Computed values

r2SCAN predicts that H$_{\mathrm{i}}$–Mg$_{\mathrm{Ga}}$ in monoclinic Ga$_2$O$_3$ (charge 0, at a 6-fold site of Ga, C1 symmetry, local vibrational mode: the highest of 2, mainly a stretch of O-H) has a mode kinetic energy fraction on the defect H of 0.94 and a squared amplitude of the normalised mass-weighted eigenvector on one O atom at a distance of 0.98 Å from the defect H of 0.06. LAK with a full core hole on r2SCAN geometries gives an O atom (neighbours Zn at 1.99 Å (which has 5 O), In at 2.00 Å (5 O), In at 2.05 Å (5 O)) in amorphous In-Ga-Zn-O (In:Ga:Zn = 10:1:1) (defect-free, melt-quenched sample 2, broadened by 1 eV, energy scale aligned to the experimental peak of ZnO) (remark: such values missed their lab check; a learned potential made the glass) an energy of the 5th of 5 peaks in the oxygen K-edge X-ray absorption spectrum of 545.0 eV.